Simulation summary

We ran PBEsol on rhombohedral potassium rhodium sulfide KRhS2 (R-3m, #166) and found that its Debye temperature from elastic constants is 366.5 K.